First-principles data

HSE06 ΔSCF on r2SCAN+rVV10 geometries predicts that a surface Zr atom (bonded to 6 O, and to N of the adsorbate; 0.9 Å below the adsorbate-free surface's top heavy atom; one of 3 alike) beside reacted Zr(NMe2)4 (split into C6H18N3Zr (on O and Zr) and C2H6N (on Zr)) on clean monoclinic ZrO2(-111) surface (θ = 0.75 nm⁻²) (remark: its lab check passed, but had no case like this; other products may be lower; less sure for a transition metal in a compound) has a core-level Zr 3d5/2 binding-energy shift (relative to the substrate's own line) of -0.16 eV.